First-principles data

Compound & Symmetry & Case & Method & Remark & Result & lab value \\
\hline
Cs3KAg2SbAs & Pm & - & DFT-PBEsol & doubtful & electron effective mass m* 0.46 m₀ & - \\
Ni2AuAgSn4 & C2/m & - & BEEF-vdW & - & density of states N(E) averaged over approximately EF ± 0.2 eV 0.442 states/eV per atom & - \\
Hf2Ta2C3 & R3m & (11-20) surface, 6.4 Å film & DFT-PBEsol & - & electron work function 3.6 eV & - \\
CaAg2O4 & I41/a & palladium on the silver site (Pd(Ag)), 1 of 8 replaced & PBEsol+DMFT & - & maximum long-time d-shell magnetic moment in the paramagnetic phase 0.797 μ_B; largest instantaneous d-electron local moment 1.222 μ_B & - \\
SrCd2 & Imma & (110) surface, 4.3 Å film & DFT-HSE06 & - & surface energy γ 0.6 J/m2 & - \\
(11-20) CaLaPt4In2 surface & P-6m2 & 9.2 Å slab & DFT-r2SCAN & - & ⟨dNN⟩ 2.783 Å; slab thickness between the outermost nuclei 7.037 Å; shortest interatomic distance 2.711 Å & - \\
(1 0 0) Mg2YAu2 surface & I4/mmm & 8.1 Å slab & WC & doubtful & density of states N(E) averaged over approximately EF ± 0.2 eV 0.558 states/eV per atom & - \\
Co2Pd2Ni5 & - & slab cut parallel to the (100) plane, thickness ≈ 10 Å, indices referred to the ordered cell, Mn substituted for the outermost Co & DFT-r2SCAN & - & magnetization M 1.2 μB per atom & - \\
Zr12AgAl3 & P4/mmm & neutral antisite aluminum on the zirconium sublattice (Al(Zr)) (site 5 of 5), 32-atom cell, chemical potentials of the pure elements & PET-OMat-S (machine-learned potential) & - & E_f 0.0 eV & - \\
(10-10) Mg3Ir2PdIn3 surface & P-62m & 6.6 Å slab & DFT-PBEsol & - & surface energy γ 1.4 J/m2 & - \\
AlB2-type YB2 & - & selenium on the boron site (Se(B)), 1 of 36 replaced & DFT-HSE06 & - & energy of substitution 0.0 eV & - \\
Rb2Zn2OS2 & C2/m & neutral rubidium vacancy (V(Rb)), 28-atom cell, chemical potentials of the pure elements & MACE-MPA-0 (machine-learned potential) & - & E_f 2.1 eV & - \\
(0 1 0) SrTiO3 surface & P21/m & 5.8 Å slab & WC & - & EA 1.1 eV & SrTiO3 (Pm-3m): electron affinity 3.9 eV \\
HfZrIrW3 & R3m & - & r2SCAN+D3(BJ) & - & E_f -0.3 eV/atom & - \\
(1 1 0) HfZrAuAg surface & P4mm & 12.2 Å slab & DFT (LDA) & - & electron work function 4.5 eV & - \\
ZnInAlTe4 & I-4 & hafnium on the indium site (Hf(In)), 1 of 5 replaced & DFT-r2SCAN & - & total spin magnetic moment of the cell 1 μ_B; max. atomic spin moment ms 0.517 μ_B & - \\